HSE06 + SOC gives Ag4Bi3InS8 (R-3m) a σa/τ (undoped, 300 K) of 0.42 ×10¹⁸ per Ω m s, a σa/τ (undoped, 600 K) of 2.1 ×10¹⁸ per Ω m s, a σa/τ (undoped, 900 K) of 4.7 ×10¹⁸ per Ω m s, a relaxation-time-normalized electrical conductivity of the undoped crystal parallel to the c axis at 300 K of 0.33 ×10¹⁸ per Ω m s, a relaxation-time-normalized electrical conductivity of the undoped crystal parallel to the c axis at 600 K of 1.7 ×10¹⁸ per Ω m s and a relaxation-time-normalized electrical conductivity of the undoped crystal parallel to the c axis at 900 K of 3.9 ×10¹⁸ per Ω m s.
HSE06 + SOC predicts that TaS₃ (tantalum trisulphide) (No. 11) has a 300 K conductivity-to-relaxation-time ratio (undoped) of 0.00025 ×10¹⁸ per Ω m s, a 600 K conductivity-to-relaxation-time ratio (undoped) of 0.074 ×10¹⁸ per Ω m s and a 900 K conductivity-to-relaxation-time ratio (undoped) of 0.59 ×10¹⁸ per Ω m s.
r²SCAN + SOC predicts that InSnSe₃ (No. 2) (remark: The undoped crystal's own electrons and holes change the coefficient by 10 μV/K or more up to 10²¹ per cm³ at 300 K, up to 10²¹ at 600 K and up to 10²¹ at 900 K, and the second set's often at heavier doping and lower temperature too. Those values, of which some even have their sign reversed, hang on the overlap, and on giving electrons and holes the same relaxation time. r2SCAN can close a real gap. HSE06 gives these bands no gap) has an electrical conductivity divided by relaxation time (undoped, third-best conducting axis, 300 K) of 35 ×10¹⁸ per Ω m s, an electrical conductivity divided by relaxation time (undoped, third-best conducting axis, 600 K) of 34 ×10¹⁸ per Ω m s and an electrical conductivity divided by relaxation time (undoped, third-best conducting axis, 900 K) of 34 ×10¹⁸ per Ω m s.
HSE06 + SOC predicts that CdSnSbP (I212121) has a 300 K conductivity-to-relaxation-time ratio (undoped) of 0.0024 ×10¹⁸ per Ω m s, a 600 K conductivity-to-relaxation-time ratio (undoped) of 0.11 ×10¹⁸ per Ω m s and a 900 K conductivity-to-relaxation-time ratio (undoped) of 0.50 ×10¹⁸ per Ω m s.